{"formula": "monoclinic zirconium(IV) oxide", "case": "gallium-silicon pair (Ga(Zr)–Si(Zr))", "xc": "hybrid DFT (HSE06)", "remark": "some electrons of Ga_Zr–Si_Zr(-3) may be the host's own; the host may rearrange around Ga_Zr–Si_Zr(-3)", "magnetic moment (q = -3) [Bohr magnetons]": 0}
{"formula": "C9H10AgNO3", "sg": "No. 4", "case": "(001) face, outermost layer H, subsurface H and C", "xc": "r2SCAN+rVV10", "isotropic part of the surface stress tensor (positive for tension) [N/m]": 0.1}
{"formula": "Zn0.5Mg0.5Al2O4", "sg": "No. 227", "case": "randomly mixed alloy", "xc": "DFT (r2SCAN)", "average volume per atom [Å3/atom]": 9}
{"formula": "Ca2S5Sb2", "sg": "No. 14", "case": "antimony on the calcium site (Sb(Ca)), 4e site (0.11, 0.22, 0.31)", "xc": "hybrid DFT (HSE06)", "(0/1+) defect level above the top of the valence band [eV]": 1.69, "(0/1+) defect level below the bottom of the conduction band [eV]": 0.45, "(1-/0) defect level above the top of the valence band [eV]": 1.69, "(1-/0) defect level below the bottom of the conduction band [eV]": 0.45, "(3-/1-) defect level above the top of the valence band [eV]": 2.10, "(3-/1-) defect level below the bottom of the conduction band [eV]": 0.04}
{"formula": "6H-perovskite Ba3O9Sb2Zn", "case": "neutral barium vacancy (V(Ba)), Wyckoff 4f, x = 1/3, y = 2/3, z = 0.09, barium-rich growth", "xc": "DFT (r2SCAN)", "energy of formation [eV]": 10.0}
{"formula": "AlGe6Pr2", "sg": "No. 12", "case": "(110) face, outermost layer Ge, subsurface Pr", "xc": "DFT (r2SCAN)", "E_vac − EF [eV]": 3.7}
{"formula": "Cu2HfS3", "sg": "No. 11", "xc": "r2SCAN+rVV10", "monolayer electron affinity χ [eV]": 4.53, "layer thickness z_max − z_min from atomic coordinates [angstrom]": 3.18, "bulk interlayer spacing [angstrom]": 5.81, "shortest interlayer contact [angstrom]": 3.54}
{"formula": "SrBi2Nb2O9", "sg": "Cmc21", "case": "La on Sr's site", "xc": "hybrid DFT (HSE06)", "remark": "further charges may be stable", "(0/1+) defect level above the top of the valence band [eV]": 3.17, "(0/1+) defect level below the bottom of the conduction band [eV]": 0.47}
{"formula": "HfGeO4", "sg": "I41/a", "case": "Al on Ge's site", "xc": "hybrid DFT (HSE06)", "full width at half maximum of the emission band at 300 K for electron capture at charge 0 [eV]": 0.74}
{"formula": "GaGd", "sg": "No. 63", "case": "(001) face, outermost layer GaGd, subsurface GaGd", "xc": "DFT (r2SCAN)", "specific surface energy [J/m2]": 1.3}
{"formula": "barium cobalt arsenate", "sg": "No. 148", "case": "neutral arsenic vacancy (V(As)), As-rich conditions", "xc": "r2SCAN+U", "energy of formation [eV]": 7.9}
{"formula": "cubic inverse perovskite Ca3GeO", "case": "germanium-site nitrogen (N(Ge))", "xc": "r2SCAN with HSE06 band edges", "zero-phonon energy for hole capture at a centre of charge 0 [eV]": 0.30, "relaxation energy for hole capture in charge state 0 [eV]": 0.33}
{"formula": "MnSe4Zn3", "sg": "No. 121", "case": "(001) face, outermost layer half a layer of Zn, subsurface 2 Se", "xc": "DFT (r2SCAN)", "isotropic part of the surface stress tensor (positive for tension) [N/m]": -0.2}
{"formula": "ordered Mg0.25Zn0.75Se", "sg": "No. 121", "case": "(001) face, outermost layer half a layer of Zn, subsurface 2 Se, from the bulk band edges", "xc": "DFT (r2SCAN)", "ionization potential [eV]": 5.9}
{"formula": "barium zirconium borate", "sg": "No. 148", "case": "boron-site silicon (Si(B)), growth conditions giving the lowest defect formation energy", "xc": "r2SCAN with HSE06 band edges", "formation energy with the Fermi level at midgap [eV]": 1.47}
{"formula": "TiO2-II", "sg": "Pbcn", "case": "(010) surface, ending in 2 O over Ti, from the bulk band edges", "xc": "hybrid DFT (HSE06)", "CBM depth below vacuum [eV]": 4.0, "experiment": "TiO2 (phase not stated): electron affinity 4.1 eV (from conduction band minimum versus vacuum)"}